Simulation summary

Ba2TiSnO6 (Pmm2) (+1% equibiaxial strain in (010)) was studied in LAK, where its electron band mass equals 2.02 m_0.
Within DFT (PBEsol), Li2TaAsO6 (R-3) is found to have an electron band mass of 0.68 m_0.
SrSn3O4 (Cm) was studied in r2SCAN+rVV10, where its electron band mass equals 1.25 m_0.
ordered Cs0.5K0.5PbI3 (P4/mmm) was studied in DFT (LDA), where its electron band mass equals 0.15 m_0.
Within DFT (PBEsol), BiFeO3 (R3m) is found to have an electron band mass of 1.04 m_0.
Within DFT (LDA), ordered Al0.5In1.5O3 (R3) is found to have an electron band mass of 0.22 m_0.
AlB6N7 (Fmm2) was studied in PBE+D3(BJ), where its electron band mass equals 0.55 m_0.
An isolated sheet of ordered Hf0.5Zr0.5S2 (in-plane ε_xx = ε_yy = +3%) was studied in WC (remark: doubtful), where its electron band mass equals 0.62 m_0.
Within DFT (LDA), ordered ZnSn0.5Ge0.5N2 (Pc) (+1.5% strain along [001], no Poisson relaxation) (remark: doubtful: the differences between the cells may be largely numerical noise or rounding) is found to have an electron band mass of 0.10 m_0.
ScNbO4 (P21) was studied in DFT (PBE) (remark: doubtful), where its electron band mass equals 2.53 m_0.
BaPbSn2O6 (P4/mmm) was studied in LDA+U, where its electron band mass equals 0.24 m_0.
BaPbCu4O4 (I-4m2) was studied in DFT (PBEsol), where its electron band mass equals 0.82 m_0.
Na2AgInF6 (Fm-3m) was studied in DFT (r2SCAN), where its electron band mass equals 0.51 m_0.
39R-SiC (+2.25% strain along [0001], no Poisson relaxation) was studied in GFN1-xTB (tight binding), where its electron band mass equals 0.64 m_0. When unstrained SiC (alpha, wurtzite, P63mc) is measured, the electron mass is 0.6 m_e (300 K).
Within DFT (PBEsol), ordered Mg0.4Zn0.6O (I-4m2) is found to have an electron band mass of 0.23 m_0.
Within DFT (LDA), ordered Hg0.5Mg0.5Se0.25S0.25Te0.5 (Pmm2) is found to have an electron band mass of 0.07 m_0.
CdS (P63mc) ([11-20], [1-100] shear strain component = +1.2%) was studied in DFT (LDA), where its electron band mass equals 0.08 m_0. In the lab, unstrained CdS (phase not stated) shows an electron mass of 0.21 m_e (weighted average over directions).
Cu2CdO4 (I41/amd) was studied in DFT (LDA), where its electron band mass equals 2.38 m_0.
GaIn6P7 (R3m) was studied in DFT (r2SCAN), where its electron band mass equals 0.11 m_0.
A sheet of CaCl2 (+3% uniaxial strain in its plane, at right angles to a shortest lattice vector) was studied in DFT (PBEsol) (remark: doubtful), where its electron band mass equals 0.97 m_0.
Within DFT (PBE), InTaO4 (Cmc21) (at the lattice parameters of TlTaO4) is found to have an electron band mass of 0.45 m_0.
ordered Sn0.5Si0.5O2 (C2) (biaxially strained by +3% in the (010) plane, cell otherwise fixed) was studied in DFT (LDA), where its electron band mass equals 0.63 m_0.
ilmenite CdTiO3 was studied in GLLB-SC, where its electron band mass equals 1.37 m_0.
alpha-Ga4GeO8 (at a pressure of 12 GPa) was studied in BLYP, where its electron band mass equals 0.26 m_0.
Within RPBE, SrPbTi2O6 (P4/mmm) (+2.4% biaxial strain in the (001) plane, other dimensions held) (remark: doubtful) is found to have an electron band mass of 0.69 m_0.
Within DFT (PBE), Ba2ZrPbO6 (P4/mmm) (-1.5% equibiaxial strain in (001)) (remark: doubtful: the gap is so narrow that the bands may be inverted) is found to have an electron band mass of 0.19 m_0.
ordered CsPbBr1.5I1.5 (Cmmm) (+1.5% equibiaxial strain in (010)) was studied in DFT (PBEsol), where its electron band mass equals 0.16 m_0.
Within DFT (r2SCAN), Li2N2S3O3 (C2) (-1% strain applied along the [100] axis) is found to have an electron band mass of 1.81 m_0.
Within DFT (LDA), Ba2Bi2Se5 (P-3m1) is found to have an electron band mass of 0.20 m_0.
Bi2TiFeO6 (Amm2) was studied in DFT (r2SCAN), where its electron band mass equals 0.55 m_0.
YBiAl2O6 (I-42m) was studied in DFT (r2SCAN), where its electron band mass equals 0.31 m_0.
YAlN2 (R-3m) was studied in DFT (PBE), where its electron band mass equals 0.29 m_0.